First-principles data

Formula & Symmetry & Case & Method & Remark & Result \\
\hline
orthorhombic-phase Hf0.5Zr0.5O2 with TiN(111) top and bottom electrodes and 5.6 O atoms added per nm² & - & O atom (bonded to 3 Ti at 2.03 to 2.64 Å and 2 Hf at 2.14 to 2.27 Å; 2.3 Å from the defect's centre; 1.5 Å into the orthorhombic Hf0.5Zr0.5O2 from the electrode's outer plane that the polarization points towards) at F on O's site (2.0 Å into the orthorhombic Hf0.5Zr0.5O2 from the electrode's outer plane that the polarization points towards) in a stack & r2SCAN ΔSCF & atoms' shifts narrowly missed their lab check; one small model of the interface; the oxide has a head-to-head domain wall & ΔE_B(O 1s) relative to the same atom in the defect-free system -0.32 eV \\
amorphous In-Zn oxide (In:Zn = 1:2) & - & O atom (neighbours Zn at 1.91 Å (which has 4 O), Zn at 1.95 Å (3 O), Zn at 1.98 Å (4 O), In at 2.15 Å (6 O); 2.37 Å from the defect) at an O vacancy holding one H (charge -1; as H on metal; the missing O was bonded to 2 In and 2 Zn; nearest metals Zn at 1.9 Å, Zn at 2.0 Å, In at 2.2 Å, In at 2.4 Å and Zn at 3.3 Å) & HSE06 ΔSCF on r2SCAN geometries & not checked against measurements; a learned potential made the glass; it may ionize in a larger cell; metals trap two of the electrons, and in HSE06 such forms are almost never as stable as charge +1; without the cell's charged background, about 0.2 eV higher per unit of positive charge & O 1s core-level binding energy shift relative to the O average in the defect-free film 0.37 eV \\
a-InGaZnO (In:Ga:Zn = 4:2:3) & - & O atom (neighbours Zn at 1.93 Å (which has 4 O), Zn at 1.96 Å (5 O), In at 2.12 Å (5 O), Zn at 2.32 Å (5 O)), defect-free, melt-quenched sample 4 & LAK ΔSCF on r2SCAN geometries & not checked against measurements; a learned potential made the glass & O 1s core-level binding energy shift relative to the O average in the defect-free film -0.69 eV \\
β-Ga2O3 & C2/m & C on O's site, charge +4, on the O site with 3 Ga at 1.84 to 1.94 Å, atom: O with 1 C at 1.28 Å and 1 Ga at 2.17 Å, 1.3 Å from the defect & r2SCAN ΔSCF & such values missed their lab check & O 1s core-level shift relative to the same site in the perfect crystal 3.10 eV; O 1s core-level binding energy shift relative to the average over O sites in the perfect crystal 3.21 eV; O 1s initial-state CLS vs. the equivalent site in defect-free bulk 2.61 eV; ΔE_B(O 1s) due to final-state effects (vs. the same site in the pristine host) 0.49 eV \\
rutile (TiO2) & - & Mg-for-Ti substitution (Mg_Ti), charge -2, atom: O with 2 Ti at 1.87 to 1.88 Å and 1 Mg at 2.04 Å, 2.0 Å from the defect & HSE06 ΔSCF on r2SCAN geometries & such values missed their lab check & change in oxygen 1s binding energy from its perfect-crystal value -0.26 eV \\
amorphous SiO2 with 4.1 OH per nm² & - & O atom (in a molecule with no bond to the surface; bonded to C; one of 2 alike) of intact adsorbed RuCpEt(CO)2, coverage 0.69 per nm² & r2SCAN ΔSCF on r2SCAN+rVV10 geometries & not checked against measurements; one small patch, and a learned potential made the glass; the surface is metastable, as it has a lower form & core-level O 1s binding-energy shift (relative to O bonded to C in gaseous RuCpEt(CO)2) -0.55 eV; initial-state part of the O 1s shift (relative to O bonded to C in gaseous RuCpEt(CO)2) 0.27 eV; final-state (screening) part of the O 1s shift (relative to O bonded to C in gaseous RuCpEt(CO)2) -0.82 eV \\
bare Si(100) in the p(2×2) buckled-dimer reconstruction & - & O atom (bonded to C) of intact adsorbed COS, adsorbate coverage of 0.85 per nm² & PBEsol ΔSCF on r2SCAN+rVV10 geometries & not checked against measurements; partly dissociated, with a bond stretched by over 18%; less sure, as electrons probably drifted into a level that the hole pulls down & O 1s binding energy minus that of O bonded to C in gaseous COS -4.14 eV \\
monoclinic ZrO2 & - & Si-for-Zr substitution next to H at an interstitial site (Si_Zr–H_i), charge -1, atom: O with 3 Zr at 2.08 to 2.13 Å, 2.1 Å from the defect & PBEsol ΔSCF on r2SCAN geometries & such values missed their lab check & O 1s core-level shift relative to the same site in the perfect crystal -0.77 eV; O 1s core-level binding energy shift relative to the average over O sites in the perfect crystal -0.55 eV \\
a-InGaZnO (In:Ga:Zn = 2:2:1) & - & O atom (neighbours Ga at 1.84 Å (which has 4 O), Ga at 1.86 Å (4 O), In at 2.27 Å (5 O)), defect-free, melt-quenched sample 6 & r2SCAN ΔSCF & not checked against measurements; a learned potential made the glass & O 1s core-level binding energy shift relative to the O average in the defect-free film 0.22 eV \\
a-InGaZnO (In:Ga:Zn = 3:1:2) & - & O atom (neighbours Ga at 1.82 Å (which has 4 O), Zn at 1.91 Å (4 O), In at 2.13 Å (6 O)), defect-free, melt-quenched sample 7 & LAK ΔSCF on r2SCAN geometries & not checked against measurements; a learned potential made the glass & O 1s core-level binding energy shift relative to the O average in the defect-free film 0.14 eV \\
SiO2/4H-SiC (polar faces) & - & O atom (bonded to 2 Si at 1.62 to 1.63 Å with an angle of 145°; 3.5 Å from the defect's centre; 3.8 Å into the amorphous SiO2 from the interface at the Si face (0001) of 4H-SiC) at a Si dangling bond (backed by three O) (charge -1; 4.7 Å into the amorphous SiO2 from the interface at the Si face (0001) of 4H-SiC) in a stack & PBEsol ΔSCF on HSE06 geometries & atoms' shifts narrowly missed their lab check; one small model of the interface & ΔE_B(O 1s) relative to the same atom in the defect-free system -0.91 eV; initial-state component of the O 1s CLS vs. the same atom in the defect-free cell -0.88 eV; final-state component of the O 1s CLS vs. the same atom in the defect-free cell -0.03 eV \\
low-density a-InGaZnO4 (ρ = 5.53 g/cm³) & - & O atom (neighbours Ga at 1.82 Å (which has 4 O), Ga at 1.83 Å (4 O), In at 2.10 Å (5 O)), defect-free, melt-quenched sample 8 & r2SCAN ΔSCF & not checked against measurements; a learned potential made the glass & O 1s core-level binding energy shift relative to the O average in the defect-free film 0.32 eV \\
amorphous In-Ga-Zn oxide (In:Ga:Zn = 1:1:2) & - & O atom (of a hydroxyl; neighbours Zn at 2.06 Å (which has 5 O), Zn at 2.12 Å (5 O), In at 2.20 Å (5 O); H at 0.995 Å; 1.0 Å from the defect) at interstitial H (charge -1; as a hydroxyl; nearest metals In at 2.5 Å, In at 2.6 Å, Zn at 2.6 Å, Zn at 2.8 Å and In at 2.9 Å) & LAK ΔSCF on r2SCAN geometries & a learned potential made the glass; metals trap two of the electrons, and in HSE06 such forms are almost never as stable as charge +1; without the cell's charged background, about 0.2 eV higher per unit of positive charge & O 1s core-level binding energy shift relative to the O average in the defect-free film 0.52 eV \\
adsorbate-free Ru (0001) facet & - & O atom (in O3Ru; bonded to Ru) of the adsorbed product of the step RuO4 → RuO3* + O*, adsorbate coverage of 0.99 per nm² & PBEsol ΔSCF on r2SCAN+rVV10 geometries & not checked against measurements; the product may have lower forms & ΔE_B(O 1s) relative to Ru-bonded O in RuO4 gas with the surface's pre-adsorption work function added -4.56 eV \\
bare Mo(110) & - & O atom (bonded to H and C, and to 2 Mo of the surface) of intact adsorbed EtOH, coverage 0.89 per nm² & r2SCAN ΔSCF on r2SCAN+rVV10 geometries & not checked against measurements & core-level O 1s binding-energy shift (relative to O bonded to H and C in gaseous EtOH, after adding the adsorbate-free surface's work function) -0.33 eV; initial-state part of the O 1s shift (relative to O bonded to H and C in gaseous EtOH, after adding the adsorbate-free surface's work function) 3.38 eV; final-state (screening) part of the O 1s shift (relative to O bonded to H and C in gaseous EtOH, after adding the adsorbate-free surface's work function) -3.71 eV \\
ZnO & - & H at an interstitial site next to H at an interstitial site (H_i–H_i), charge 0, atom: O with 4 Zn at 1.96 to 2.01 Å, 2.2 Å from the defect & PBEsol ΔSCF on r2SCAN geometries & such values missed their lab check & change in oxygen 1s binding energy from its perfect-crystal value -0.14 eV \\
a-InGaZnO (In:Ga:Zn = 2:3:1) & - & O atom (neighbours Ga at 1.88 Å (which has 5 O), Zn at 1.90 Å (4 O), In at 2.27 Å (5 O), Zn at 2.28 Å (5 O)), defect-free, melt-quenched sample 1 & LAK ΔSCF on r2SCAN geometries & not checked against measurements; a learned potential made the glass & O 1s core-level binding energy shift relative to the O average in the defect-free film -0.11 eV \\
layer of SiO2 on top of Si3N4 & - & O atom (bonded to 2 Si at 1.61 to 1.67 Å with an angle of 125°; 2.3 Å from the defect's centre; 0.8 Å into the amorphous Si3N4 from the interface) at a Si dangling bond (backed by two N and one O) with added Cl (charge 0; 0.1 Å into the amorphous SiO2 from the interface) in a stack & r2SCAN ΔSCF on HSE06 geometries & atoms' shifts narrowly missed their lab check; one small model of the interface & ΔE_B(O 1s) relative to the same atom in the defect-free system 0.29 eV \\
amorphous gallium-zinc oxide (1:1 Ga:Zn) & - & O atom (neighbours Ga at 1.85 Å (which has 3 O), Ga at 1.88 Å (4 O), Zn at 1.92 Å (3 O); 2.8 Å from the defect) at an O vacancy (charge 0; the missing O was bonded to 2 Ga and 2 Zn; nearest metals Zn at 1.7 Å, Ga at 1.8 Å, Ga at 1.8 Å, Zn at 2.6 Å and Zn at 3.1 Å) & HSE06 ΔSCF on r2SCAN geometries & not checked against measurements; a learned potential made the glass & O 1s core-level binding energy shift relative to the O average in the defect-free film 0.76 eV \\
bilayer of a-Al2O3 on top of a-Si3N4 & - & O atom (bonded to 3 Al at 1.77 to 1.93 Å; 1.1 Å into the amorphous Al2O3 from the interface) in a stack & r2SCAN ΔSCF on HSE06 geometries & atoms' shifts narrowly missed their lab check; one small model of the interface & O 1s core-electron binding energy shift (ΔCEBE), with the a-Al2O3 interior average set to zero -0.89 eV \\
monoclinic HfO2(010) between TiN(001) electrodes with 3.7 more O per nm² & - & O atom (bonded to 1 Ti at 1.77 Å and 1 Hf at 1.93 Å with an angle of 145°; 2.9 Å from the defect's centre; 1.8 Å into the monoclinic HfO2(010) from the electrode's outer plane) at Al on Hf's site (3.3 Å into the monoclinic HfO2(010) from the electrode's outer plane) in a stack & r2SCAN ΔSCF & atoms' shifts narrowly missed their lab check; one small model of the interface; the shift's zero is unsure by a few tenths of an eV & O 1s XPS chemical shift relative to the average binding energy 3–5.5 Å from the metal electrode in defect-free monoclinic HfO2(010) -1.18 eV \\
bilayer of a-Al2O3 on top of a-InGaZnO4 & - & O atom (bonded to 3 Al at 1.74 to 1.90 Å; 2.5 Å from the defect's centre; 5.1 Å into the amorphous Al2O3 from the interface) at an O vacancy (charge 0; 5.1 Å into the amorphous Al2O3 from the interface) in a stack & PBEsol ΔSCF on HSE06 geometries & atoms' shifts narrowly missed their lab check; one small model of the interface & ΔE_B(O 1s) relative to the same atom in the defect-free system 0.08 eV; initial-state component of the O 1s CLS vs. the same atom in the defect-free cell 0.39 eV; final-state component of the O 1s CLS vs. the same atom in the defect-free cell -0.31 eV \\
SiO2 on Si(001) under 1.5% biaxial tension & - & O atom (bonded to 1 H at 0.96 Å and 1 Si at 1.61 Å with an angle of 121°; 5.3 Å into the amorphous SiO2 from the interface) in a stack & PBEsol ΔSCF on HSE06 geometries & atoms' shifts narrowly missed their lab check; one small model of the interface & O 1s core-electron binding energy shift (ΔCEBE), with the a-SiO2 interior average set to zero -0.34 eV; O 1s BE shift due to initial-state effects, relative to the average BE inside the a-SiO2 layer -0.66 eV; final-state contribution to the O 1s core-level shift relative to the mean line inside the amorphous SiO2 0.32 eV \\
TiN(001)/amorphous Ta2O5/TiN(001) with an excess of 5.2 O atoms nm⁻² & - & O atom (bonded to 3 Ta at 1.98 to 2.18 Å; 4.8 Å into the amorphous Ta2O5 from the electrode's outer plane) in a stack & PBEsol ΔSCF on r2SCAN geometries & atoms' shifts narrowly missed their lab check; one small model of the interface; the shift's zero is unsure by a few tenths of an eV & O 1s binding energy shift relative to the average in amorphous Ta2O5 at 3 to 5.5 Å from the metal 0.17 eV; O 1s ΔBE (initial state only, vs. the a-Ta2O5 average taken 3–5.5 Å from the metal) 0.25 eV; final-state part of the O 1s CLS (vs. a-Ta2O5 mean, 3–5.5 Å from the metal) -0.08 eV \\